{"formula": "hexagonal GaN", "case": "boron on the gallium site (BGa), charge +1, spin 1/2, about C3v symmetry, nucleus: Ga with 4 N at 1.93 to 2.05 Å, 5.2 Å from the atom with the most spin, mean of 3 alike", "xc": "PBEsol on HSE06 geometries", "e²qQ/h for ⁶⁹Ga [MHz]": 23.1, "integrated spin magnetization in the atom's Voronoi volume [electrons]": 0.001}